DFT results

According to r2SCAN + one-dimensional multiphonon theory with HSE06 coupling, an antimony-on-nitrogen substitution in GaN (net spin 2 μB at charge +2 and 1 μB at charge +1) (remark: the spin is unsure; such values missed their lab check badly, and real capture can be far faster) has a direct non-radiative multiphonon capture cross-section for holes at 300 K, defect initially in charge state +1 of 1.9e-17 cm².
At the HSE06 + one-dimensional multiphonon theory level, a gallium-site vacancy in beta-Ga2O3 (on the Ga site with 4 O neighbours at a mean 1.84 Å, net spin 2 μB at charge +1 and 1 μB at charge 0) (remark: the same atoms are lower as another defect; one charge is never the lowest (negative U); from an extrapolated curve; other routes probably dominate; such values missed their lab check badly, and real capture can be far faster) shows an electron-capture cross section of the +1 charge state at 300 K, direct multiphonon process of 4.2e-18 cm², an electron-capture cross section of the +1 charge state at 150 K, direct multiphonon process of 1.7e-18 cm², an electron-capture cross section of the +1 charge state at 450 K, direct multiphonon process of 1.1e-17 cm², a direct multiphonon electron capture coefficient at 300 K for the defect in charge state +1 of 9.5e-11 cm³/s and an Ea of the electron capture cross section around 300 K, defect initially in charge state +1 of 0.06 eV.
At the HSE06 + one-dimensional multiphonon theory level, a vacancy of C next to a vacancy of C in 4H-SiC [P63mc] (on the quasi-cubic site of C and the quasi-cubic site of C, net spin 1 μB at charge +1 and 0 μB at charge 0) (remark: other routes probably dominate; such values missed their lab check badly, and real capture can be far faster) shows a direct non-radiative multiphonon capture cross-section for holes at 300 K, defect initially in charge state 0 of 4.8e-21 cm², a direct non-radiative multiphonon capture cross-section for holes at 150 K, defect initially in charge state 0 of 3.5e-21 cm², a direct non-radiative multiphonon capture cross-section for holes at 450 K, defect initially in charge state 0 of 1e-20 cm², a nonradiative hole capture coefficient at 300 K, direct multiphonon emission, for a centre initially in charge state 0 of 4.4e-14 cm³/s and an Ea of the hole-capture cross-section σp(T) around 300 K (initial charge state q = 0) of 0.03 eV.
According to HISS + one-dimensional multiphonon theory with HSE06 coupling, Mg on Hf's site in HfZrO4 [Pc] (net spin 1 μB at charge -1 and 0 μB at charge -2) (remark: one charge is never the lowest (negative U); the host also self-traps holes; from an extrapolated curve; near or past the s-wave limit, so it only shows fast capture; such values missed their lab check badly, and real capture can be far faster) has a direct non-radiative multiphonon capture cross-section for holes at 300 K, defect initially in charge state -2 of 7.7e-13 cm².
According to DD-r2SCAN + one-dimensional multiphonon theory with HSE06 coupling, a nitrogen-site vacancy paired with a silicon-on-nitrogen antisite in β-Si3N4 (on the N site with 3 Si neighbours at a mean 1.73 Å and the N site with 3 Si neighbours at a mean 1.74 Å, net spin 0 μB at charge +2 and 1 μB at charge +1, in a metastable form at charge +2) (remark: from an extrapolated curve; depends on where the coupling is taken; such values missed their lab check badly, and real capture can be far faster) has a direct non-radiative multiphonon capture cross-section for holes at 300 K, defect initially in charge state +1 of 1.3e-20 cm².
According to HISS + one-dimensional multiphonon theory with HSE06 coupling, a tungsten-on-hafnium substitution in monoclinic HfO2 (net spin 2 μB at charge 0 and 3 μB at charge -1) (remark: a lower electronic state was found; other routes probably dominate; such values missed their lab check badly, and real capture can be far faster) has an electron-capture cross section of the 0 charge state at 300 K, direct multiphonon process of 2.2e-17 cm².
According to DD-r2SCAN + one-dimensional multiphonon theory with HSE06 coupling, a sulfur-on-oxygen substitution in InGaZnO4 [P2/m] (with its cations ordered, on the O site with 2 Ga + 2 Zn neighbours at a mean 1.99 Å, net spin 1 μB at charge +3 and 0 μB at charge +2, in a metastable form at charge +3) (remark: one charge is never the lowest (negative U); an unsure charge correction; the repulsion is overstated; such values missed their lab check badly, and real capture can be far faster) has a direct non-radiative multiphonon capture cross-section for holes at 300 K, defect initially in charge state +2 of 1.7e-21 cm².
According to HSE06 + one-dimensional multiphonon theory, a fluorine interstitial paired with a lattice vacancy in Ge (net spin 0 μB at charge +1 and 1 μB at charge 0) (remark: the carrier changes its orbital on the way; from an extrapolated curve; other routes probably dominate; such values missed their lab check badly, and real capture can be far faster) has an electron-capture cross section of the +1 charge state at 300 K, direct multiphonon process of 4.9e-22 cm², an electron-capture cross section of the +1 charge state at 450 K, direct multiphonon process of 6.5e-20 cm², a direct multiphonon electron capture coefficient at 300 K for the defect in charge state +1 of 1.2e-14 cm³/s and an Ea of the electron capture cross section around 300 K, defect initially in charge state +1 of 0.34 eV.
At the DD-r2SCAN + one-dimensional multiphonon theory with HSE06 coupling level, selenium on a lattice site paired with selenium on a lattice site in Si (net spin 1 μB at charge +1 and 0 μB at charge 0) (remark: from an extrapolated curve; other routes probably dominate; such values missed their lab check badly, and real capture can be far faster) shows an electron-capture cross section of the +1 charge state at 300 K, direct multiphonon process of 8.9e-18 cm².
At the HSE06 + one-dimensional multiphonon theory level, a fluorine-on-oxygen substitution in alpha-quartz SiO2 (net spin 1 μB at charge 0 and 0 μB at charge -1, in a metastable form at charge -1) (remark: one charge is never the lowest (negative U); near or past the s-wave limit, so it only shows fast capture; such values missed their lab check badly, and real capture can be far faster) shows an electron-capture cross section of the 0 charge state at 300 K, direct multiphonon process of 7.9e-14 cm², an electron-capture cross section of the 0 charge state at 150 K, direct multiphonon process of 1.1e-13 cm², an electron-capture cross section of the 0 charge state at 450 K, direct multiphonon process of 6.3e-14 cm², a direct multiphonon electron capture coefficient at 300 K for the defect in charge state 0 of 1.3e-06 cm³/s and an Ea of the electron capture cross section around 300 K, defect initially in charge state 0 of -0.01 eV.
At the DD-r2SCAN + one-dimensional multiphonon theory with HSE06 coupling level, an antimony-on-aluminum substitution in α-Al2O3 [R-3c] (net spin 1 μB at charge -1 and 0 μB at charge -2) (remark: such values missed their lab check badly, and real capture can be far faster) shows an electron-capture cross section of the -1 charge state at 300 K, direct multiphonon process of 9.4e-19 cm².
At the r2SCAN + one-dimensional multiphonon theory with HSE06 coupling level, a hydrogen interstitial in Si2N2O [Cmc21] (net spin 0 μB at charge +1 and 1 μB at charge 0) (remark: a lower electronic state was found; one charge is never the lowest (negative U); one vibration describes it poorly; such values missed their lab check badly, and real capture can be far faster) shows a direct non-radiative multiphonon capture cross-section for holes at 300 K, defect initially in charge state 0 of 3.6e-16 cm².
At the DD-r2SCAN + one-dimensional multiphonon theory with HSE06 coupling level, a silver-on-titanium substitution in rutile (TiO2) (net spin 0 μB at charge +1 and 1 μB at charge 0) (remark: the same atoms are lower as another defect; depends on the cell's size; the host also self-traps holes; other routes probably dominate; such values missed their lab check badly, and real capture can be far faster) shows a direct non-radiative multiphonon capture cross-section for holes at 300 K, defect initially in charge state 0 of 3.8e-18 cm².
According to HISS + one-dimensional multiphonon theory with HSE06 coupling, a cobalt interstitial in zincblende SiGe [F-43m] (an ordered alloy, net spin 2 μB at charge +1 and 3 μB at charge 0) (remark: other routes probably dominate; such values missed their lab check badly, and real capture can be far faster) has an electron-capture cross section of the +1 charge state at 300 K, direct multiphonon process of 1.2e-14 cm².
According to r2SCAN + one-dimensional multiphonon theory with HSE06 coupling, a rhenium-on-zirconium substitution in monoclinic ZrO2 (net spin 2 μB at charge +1 and 3 μB at charge 0) (remark: a lower electronic state was found; the host also self-traps holes; from an extrapolated curve; such values missed their lab check badly, and real capture can be far faster) has a direct non-radiative multiphonon capture cross-section for holes at 300 K, defect initially in charge state 0 of 5.1e-19 cm².
At the r2SCAN + one-dimensional multiphonon theory with HSE06 coupling level, a palladium-on-zinc substitution in ZnO (net spin 2 μB at charge 0 and 1 μB at charge -1) (remark: one charge would lose its carrier to a band; from an extrapolated curve; other routes probably dominate; such values missed their lab check badly, and real capture can be far faster) shows a direct non-radiative multiphonon capture cross-section for holes at 300 K, defect initially in charge state -1 of 6.1e-18 cm².